rhombohedral NbNi(10-14) surface [R-3m, rhombohedral] | DFT-r2SCAN | surface energy 2.6 J/m2
Nb10C7 [C2/m] | DFT-r2SCAN | net magnetic moment 0.0 μB/atom
tetragonal K₂BaTa₂O₇ [I4/mmm, tetragonal] | r2SCAN+rVV10 | volume 15 Å³/atom
cubic LaRu₄Sb₁₂ [Im-3, cubic] | DFT-PBEsol | bulk modulus 107 GPa; vs measured: bulk modulus = 98 GPa (filled skutterudite)
tetragonal MnFeCo₂ [P4/mmm, tetragonal], dilute W impurity | DFT-r2SCAN | heat of solution of W -0.05 eV | heat of solution of W at saturation -0.05 eV | change of volume by one atom of W 6.4 Å³
monoclinic TaMoO₅ [C2/c, monoclinic] | r2SCAN+U+rVV10 | volume 12 Å³/atom
SrSc2O [R-3m] | DFT-r2SCAN | formation energy -1.3 eV/atom
cubic Ba₂PbUO₆ [Fm-3m, cubic] | HSE06 with spin-orbit coupling where it matters, at 300 K | density-of-states mass of the holes in HSE06 6.27 mₑ